Simulation summary

DD-PBE0 + transition-state theory with r2SCAN prefactors run on O-vacancy defect in a-In-Sn-Zn-O of metal composition In:Sn:Zn = 4:1:1 (atomic), averaged across sites (remark: a learned potential made the glass; not checked against measurements; leaves out hops that are too fast for the theory, which lowers the mean) finished: log10 rate constant (s⁻¹) at 100 °C for the lowest-barrier vacancy migration step, q = +2 = 3.7, log10 rate constant (s⁻¹) at 250 °C for the lowest-barrier vacancy migration step, q = +2 = 6.4, log10 rate constant (s⁻¹) at 400 °C for the lowest-barrier vacancy migration step, q = +2 = 7.9
r2SCAN + transition-state theory run on O_i defect in amorphous In-Ga-Zn oxide, cation ratio In:Ga:Zn = 2:1:3, averaged across sites (remark: a learned potential made the glass; not checked against measurements; it may sooner change its charge at some sites; a lower hop is often missed) finished: log10 k_hop for the excess oxide ion by its lowest-barrier hop, k in s⁻¹, q = -2, 100 °C = 0.1, log10 k_hop for the excess oxide ion by its lowest-barrier hop, k in s⁻¹, q = -2, 250 °C = 3.8, log10 k_hop for the excess oxide ion by its lowest-barrier hop, k in s⁻¹, q = -2, 400 °C = 5.8
r2SCAN + transition-state theory run on O vacancy decorated with a single H in a-In-Ga-Sn-Zn-O (In:Ga:Sn:Zn = 2:1:1:2), averaged across sites (remark: a learned potential made the glass; not checked against measurements; in r2SCAN it would probably ionise first at some sites) finished: base-10 logarithm of the transition-state-theory rate (per second) for metal-bound H to hydroxyl conversion over the lowest barrier, q = +1, 100 °C = -2.8, base-10 logarithm of the transition-state-theory rate (per second) for metal-bound H to hydroxyl conversion over the lowest barrier, q = +1, 250 °C = 1.7, base-10 logarithm of the transition-state-theory rate (per second) for metal-bound H to hydroxyl conversion over the lowest barrier, q = +1, 400 °C = 4.3
HSE06 (relaxed in HSE06) + transition-state theory with r2SCAN prefactors run on F at an interstitial site in amorphous In-Zn oxide (In:Zn = 1:5 at. ratio), averaged across sites (remark: a learned potential made the glass; not checked against measurements; a lower hop is often missed; one hop doesn't show how mobile it is) finished: log10 of the F jump frequency per second via the lowest-barrier path, q = -1, at 100 °C = 0.3, log10 of the F jump frequency per second via the lowest-barrier path, q = -1, at 250 °C = 4.1, log10 of the F jump frequency per second via the lowest-barrier path, q = -1, at 400 °C = 6.1